crystal; space group; case; functional; remark; result
ordered Ga0.5Al0.5Sb; C222; silicon incorporated on the antimony sublattice, 1 of 16 replaced; PET-OMat-S (machine-learned potential); -; substitutional energy 0.54 eV
AuBaO2; R-3m; -; DFT-r2SCAN; -; average volume per atom 23.2 Å³ per atom
InAl4BP6; Cm; -; DFT-PBEsol; -; E_f -0.33 eV/atom
Co3V; Pm-3m; tungsten incorporated on the vanadium sublattice, 1 of 8 replaced; DFT-HSE06; -; density of electronic states g(E) within roughly 0.4 eV on either side of the Fermi level 0.407 states/eV per atom
FeTa3W2; P4/mmm; neutral iron antisite on the tantalum site (8-fold site), supercell of 24 atoms; DFT-r2SCAN; -; "mean outward relaxation of the nearest neighbours around the defect -0.038 Å; greatest distance moved by any host atom 0.039 Å"
Cs4IrO4; C2/m; -; r2SCAN-L; -; net spin moment 0.33 μB/atom
P2S3 (diphosphorus trisulfide); Pmn2_1; isolated sheet, 3-layer stack; r2SCAN+D3(BJ); -; IP 6.25 eV
Nb3Se8W; Cm; -; PET-MAD-S 1.6 (machine-learned potential); doubtful: it includes the strain energy of another functional's geometry; E_f -0.90 eV/atom
alpha-nickel molybdate; -; platinum incorporated on the molybdenum sublattice (site 1 of 2), 1 of 4 replaced; r2SCAN+rVV10; -; "total magnetic moment per cell 8 μB; largest on-site spin moment 1.646 μB"
ordered SrSe0.8Te0.2; I4/m; -; DFT-HSE06; -; "a-axis lattice constant 10.05 Å; lattice parameter c 6.374 Å"
MnZnF4; P21/c; (010) surface, 9.6 Å film; DFT-PBEsol; not the ground state; surface energy per unit area 0.50 J/m^2
Fe3MnNi; R3m; (11-20) face, 6.1-Å-thick slab; DFT-r2SCAN; -; "density of electronic states g(E) within roughly 0.2 eV on either side of the Fermi level 0.656 states/eV per atom; spin polarization near the Fermi level -53.26 %; largest on-site spin moment 3.864 μB"
Pt3AuSb8; R-3; (0001) surface, 11.3 Å film; HISS; doubtful: it includes the strain energy of another functional's geometry; surface energy per unit area 1.30 J/m^2
Al2O5Si; Pnnm; indium incorporated on the silicon sublattice, 1 of 4 replaced; rVV10; -; "total magnetic moment per cell 1 μB; largest on-site spin moment 0.420 μB"
CrAl4; I4/m; (110) surface, 9.1 Å film; DFT (LDA); -; net spin moment 0.11 μB/atom
LaNi6Si4; P-6m2; Bi substituting for Si (9-fold site), 1 in 12; DFT-HSE06; -; substitutional energy 2.23 eV
MgAu8Al2; P-1; Hg substituting for Al, 1 in 6; DFT-PBEsol; -; substitutional energy 1.34 eV
MgScZnIn; F-43m; -; DFT-HSE06; doubtful: it includes the strain energy of another functional's geometry; E_f -0.29 eV/atom
Nb2Ru3Ti; P4/mmm; tantalum incorporated on the titanium sublattice, 1 of 4 replaced; r2SCAN+rVV10; -; density of electronic states g(E) within roughly 0.4 eV on either side of the Fermi level 0.869 states/eV per atom
Ag3AlO6Sc2; C2/m; -; HSE06+BSE; -; median energy of optical transitions 5.453 eV
Ag3Au2; I4/mmm; platinum incorporated on the silver sublattice (next to 4 Ag and 8 Au), 1 of 15 replaced; vdW-DF-cx; -; density of electronic states g(E) within roughly 0.4 eV on either side of the Fermi level 0.263 states/eV per atom
H12PbSnSr2; R-3; -; DFT-HSE06; -; calculated E_gap 0.94 eV
RuOsTe4; P2/m; -; PET-OMAD-S (machine-learned potential); -; E_f -0.18 eV/atom
Ru2NiCuAl4; I4mm; (100) surface, 10.0 Å film; DFT-r2SCAN; -; work function φ 4.92 eV